A surface Hf atom (bonded to 6 O, and to O of the adsorbate; 1.6 Å below the adsorbate-free surface's top heavy atom) beside the adsorbed product of the step O-H* + O-Zr(OH)3* → (O)2Zr(OH)2* + H2O (earlier: ZrCl4 binds at O-H and loses Cl as HCl, then H2O replaces the grafted group's Cl with OH, releasing HCl (three times)) on hydroxyl-covered monoclinic HfO2(-111) with OH densities of 2.3 nm⁻² (terminal) and 2.3 nm⁻² (bridging) (coverage 0.76 per nm²) was studied in r²SCAN ΔSCF on r²SCAN+rVV10 geometries (remark: its lab check passed, but had no case like this; its calibration, in a metal, may not carry over; the product may have lower forms; less sure for a transition metal in a compound), where its Hf 4f7/2 BE (vs. E_vac of the adsorbate-free surface, one-point calibration to experiment) equals 21.60 eV.
the elementary step SiH3CH3(ads) → SiH2CH3(ads) + H(ads) on CH3-precovered (7.6 nm⁻²) δ-Ni2Si(100) with Ni termination, indexed in the b < a < c setting (1.05 nm² cell) was studied in harmonic transition-state theory on r²SCAN+rVV10//rev-vdW-DF2 (remark: the same calculation in rev-vdW-DF2 missed its lab check on clean surfaces' barriers; the surface itself rearranges; the layer rearranges into a higher form than its reference, and a lower one may exist; the search may have missed a lower arrangement of the layer; getting through the layer probably has a higher barrier), where its log10(k_rev/s⁻¹) at 300 °C, per site at unit coverages equals 10.8.
the reaction CH3N(CH)CH2CH(CH3)O* + O* → CH3N(C)CH2CH(CH3)O* + OH* on Ni(111) was studied in RPBE//rev-vdW-DF2 (remark: not checked against measurements), where its reaction energy relative to isolated adsorbed species, without coadsorbate interactions equals -0.54 eV.
B on Ga's site next to interstitial Be in wurtzite GaN (P63mc) (charge +1, spin 1/2, about Cs symmetry, nucleus: Ga with 4 N at 1.91 to 2.11 Å and 1 Be at 2.54 Å, 3.45 Å from the atom with the most spin, mean of 2 alike) was studied in HSE06 (remark: this charge is never the stable one; the isotropic part lacks core polarization), where its A_iso(⁶⁹Ga) equals 25.0 MHz and its ⁶⁹Ga anisotropic hyperfine parameter b (A∥ = a + 2b) equals 1.84 MHz.
A niobium-for-calcium substitution (Nb(Ca)) in CaF2 (Fm-3m, #225) was studied in HSE06 (remark: less sure for a partly filled d or f shell; the host's gap may be too narrow), where its ε(3+/2+) − E_v equals 3.48 eV, its E_c − ε(3+/2+) equals 5.96 eV, its ε(2+/+) − E_v equals 4.68 eV, its E_c − ε(2+/+) equals 4.76 eV, its ε(+/0) − E_v equals 8.08 eV and its E_c − ε(+/0) equals 1.37 eV.
Within r²SCAN+rVV10, the etch step (*Ge)GeHCl2 → *GeH + GeCl2(g) (GeCl2 leaving) on Ge(111), with one H on each top Ge atom (1.25 nm² cell) is found to have a zero-point vibrational energy correction to the barrier of -0.06 eV and a zero-point contribution to the reaction energy, to separated products of -0.05 eV.
a 3-atom Ti cluster on bare C54-TiSi2(001) (lowest form found, including any reaction with the surface) was studied in r²SCAN+rVV10 (remark: this method missed its lab check; may include a change of the surface itself; it reacts with the surface, and a lower structure may well be missing; the thin slab distorts; the surface is metastable, as it has a lower form), where its energy released per atom when isolated adatoms aggregate into the cluster (positive if exothermic) equals -2.08 eV, its E_form per atom (vs. bulk metal) equals -0.25 eV and its E_b = (E_slab + n E_atom − E_cluster/slab)/n equals 5.12 eV.
gaseous TeH(vinyl) (name: hydrido(vinyl)tellurium) was studied in binary-encounter-Bethe (BEB) theory on G0W0 levels//ωB97X-D3(BJ) (remark: not checked against measurements), where its incident electron energy at maximum ionization cross section equals 60 eV.
one He atom on free-standing graphene with a divacancy whose 4 rim atoms each carry one H was studied in HSE06-D3(BJ) on r²SCAN+rVV10 geometries (remark: r2SCAN+rVV10 missed its lab check on the few such cases measured), where its energy of physisorption (negative if energetically favourable) equals -0.023 eV.
An In atom (bonded to 6 O; 3.90 Å from the defect) at an O vacancy holding one H (charge -1; as H on metal; the missing O was bonded to 1 In and 2 Ga; nearest metals Ga at 1.6 Å, In at 1.7 Å, Ga at 2.1 Å, In at 3.5 Å and In at 3.6 Å) in amorphous In-Ga-Zn-O (In:Ga:Zn = 4:1:1) was studied in r²SCAN (remark: such values missed their lab check, which had only other elements; a learned potential made the glass; it may ionize in a larger cell; metals trap two of the electrons, and in HSE06 such forms are almost never as stable as charge +1), where its ¹¹⁵In C_Q equals -214 MHz and its η_Q equals 0.74.
Al(CH3)2Cl2(ads) → Al(CH3)Cl2(ads) + CH3(ads) on Al-terminated ZrAl3-type ZrAl3(110) was studied in harmonic transition-state theory on RPBE//rev-vdW-DF2 (remark: the saddle is mainly another motion than the bond's breaking; further bonds break past the saddle), where its log10(k_f/s⁻¹) at 200 °C equals 6.2, its log10(k_f/s⁻¹) at 300 °C equals 7.3, its log10(k_f/s⁻¹) at 400 °C equals 8.1 and its log10(k_rev/s⁻¹) at 300 °C, per site at unit coverages equals 4.8.
The removal of one surface atom as RuF5(g) on Ru(10-10) surface carrying 17.4 adsorbed fluorine atoms per nm², with no termination before adsorption (0.92 nm² cell) was studied in rev-vdW-DF2//r²SCAN+rVV10 (remark: not checked against measurements; a rebuilt layer, which a real surface needn't reach; an upper bound; its electronic state is in doubt; r2SCAN+rVV10's magnetism here may be an artefact), where its E_rem, lowest value among the sites found, any ligands sourced from the surface equals 1.62 eV.
Within r²SCAN, AlAs (F-43m, #216) (in uniaxial strain normal to (111), lateral lattice held) (remark: on a k-mesh that may miss the band edges) is found to have a calculated band gap at 0% tensile strain of 1.81 eV, a calculated band gap at 1.2% tensile strain of 1.79 eV, a calculated band gap at 3% tensile strain of 1.74 eV, a calculated band gap at 6% tensile strain of 1.66 eV, a calculated band gap at 9% tensile strain of 1.41 eV and a calculated band gap at 12% tensile strain of 1.04 eV.
the gas-phase protolysis GeCl4 + PH3 → GeCl3PH2 + HCl was studied in ωB97X-D3(BJ), where its new Ge–P bond length in the first product equals 2.28 Å, its Ge–P Mayer bond order in the first product (new bond) equals 1.02, its Ge Hirshfeld charge (first product) equals 0.35 e, its r_H–Cl (new bond in product 2) equals 1.28 Å and its H-Cl Mayer BO (bond formed, product 2) equals 0.99.
Within harmonic transition-state theory on optB88-vdW//rev-vdW-DF2, the reaction TiI* → Ti* + I* on Al-terminated γ-TiAl(110) precovered with 17.5 Al per nm² (1.37 nm² cell) (remark: the same calculation in rev-vdW-DF2 missed its lab check on clean surfaces' barriers) is found to have a log10(k_f/s⁻¹) at 200 °C of 2.4, a log10(k_f/s⁻¹) at 300 °C of 4.1, a log10(k_f/s⁻¹) at 400 °C of 5.3 and a log10(k_rev/s⁻¹) at 300 °C, per site at unit coverages of 10.0.
Within r²SCAN+rVV10, the band of the C-C stretch of CH3 bonded to C (mixed with the wag of CH2 bonded to C and Ru; rock of CH2 bonded to C and Ru; the higher in wavenumber of 2 such; one mode per cell) at the reacting site after the step Ru(dmbd)(CO)3 → Ru(dmbd)(CO)2* + CO* (dmbd = 2,3-dimethylbutadiene) on uncovered (111) face of aluminum (1.1 nm² cell) (remark: such values missed their lab check in r2SCAN+rVV10; the product may have lower forms) is found to have an ω_harm of 914 cm⁻¹.